compound, case, theory, remark, stable charge across the gap of orthorhombic Hf0.5Zr0.5O2 [e]
O vacancy with 2 La in place of Zr and Hf beside it near the interface of orthorhombic Hf0.5Zr0.5O2(100) on amorphous SiO2, "in o-Hf0.5Zr0.5O2, 0.7 Å away from interface 1", HSE, one site in one model; shallow levels aren't counted, 0.00